hexagonal Ca3AuAl3Si2 (P-62m) by r²SCAN -> DOS at the Fermi level (SOC included) 0.12 per eV per atom